{"formula": "α-quartz SiO2(0001) with 9.7 F per nm²", "case": "etch step (*O)2SiF2 + HF(g) + HF(g) → (*O)SiF3 + *OH + HF(g) (HF breaking the Si-O back bond, with a second HF as the proton's relay), 1.44 nm² cell", "xc": "RPBE//r2SCAN+rVV10", "remark": "not checked against measurements; a better way to the gas may need less", "desorption energy of the gas-phase product [eV]": 0.01}
{"formula": "cubic zinc selenide", "case": "aluminum-on-zinc substitution (AlZn), atoms exchanged with reservoirs of the pure elements", "xc": "r2SCAN with HSE06 band edges", "remark": "not checked against measurements", "ΔHf (EF = E_VBM + Eg/2) [eV]": -0.38, "favoured charge state with the Fermi energy at the middle of the band gap [e]": 1}